intermetallic MgPt3 (space group I4/mmm) / MS0 / electronic DOS in a window of about ±0.4 eV centered on the Fermi energy: 0.659 states/eV per atom
GaAl2N2As (space group P1) / r2SCAN / electronic DOS in a window of about ±0.4 eV centered on the Fermi energy: 0.051 states/eV per atom
manganese iron indium nitride Mn2FeInN (space group P4/mmm), neutral iron antisite on the indium site, calculated in a cell of 30 atoms / PBEsol (remark: doubtful: it relaxed to a cell whose proportions differ from the given one's by over 8%) / electronic DOS in a window of about ±0.4 eV centered on the Fermi energy: 1.034 states/eV per atom / spin polarization near the Fermi level: -13.54 % / net spin magnetisation per cell: 28.86 μB / largest local spin magnetic moment μ_spin: 3.075 μB
titanium tantalum antimonide Ti2TaSb (space group P4/mmm), (110) surface plane, film thickness 7.3 Å / r2SCAN / WF: 4.27 eV